First-principles data

acid hydrolysis of the Ga–As bond in the GaAs cluster model Ga(OH)$_2$(H$_2$O)-AsH$_2$ by aqueous H$_3$O⁺, extra explicit H2O: 4, etchant: 1 mol/L, reaction type: hydrolysis by LC-ωPBE-D3(BJ)/SMD//B3LYP-D4 (remark: this method missed its lab check; the change with temperature is unreliable; the metal has fewer neighbors than in many solids, so may react far more easily than its film; the metal may hold too few waters; ωB97M-V's barriers on metals are below measured ones) -> log10 of the Eyring rate per bond in s⁻¹ (80 °C, 1 mol/L of etchant) 3.6, log10 of the Eyring rate per bond in s⁻¹ (160 °C, 1 mol/L of etchant) 5.2
aqueous cleavage of the Si-C bond of Si(OH)3-CH2Cl (a cluster model of a low-k film, as made or after a plasma) by OH⁻, 3 extra explicit H2O, [etchant] = 1 M, associative pathway by ωB97M-V/C-PCM//B3LYP-D4 (remark: this method missed its lab check; the change with temperature is unreliable) -> log10 of the Eyring rate per bond in s⁻¹ (80 °C, 1 mol/L of etchant) 0.0